Calculated properties

Calculations on WC-type molybdenum mononitride with BLYP yield a heat of formation of -0.46 eV/atom. Measurements on MoN (phase not stated) find a formation enthalpy of -17 kcal/mol.